Crystal & Space group & System & Functional & Result \\
\hline
Fe2PtNi3 & P4/mmm & biaxial ε_∥ = -0.8%, (001) plane & PET-OMat-S (machine-learned potential) & energy relative to the unstrained cell 1.097 meV/atom; mean in-plane stress, positive in tension -1.860 GPa \\
SbO2IF8 & P21/c & 2 GPa & r²SCAN+D3(BJ) & longest distance from F to its first shell of neighbours 1.873 Å; change in volume -8.664 % \\